compound	symmetry	system	functional	substitution energy E_sub [eV]
Sc2AgGa	Fm-3m	Pt incorporated on the Ga sublattice (Pt_Ga), site fraction 1/8	DFT-PBEsol	-1.17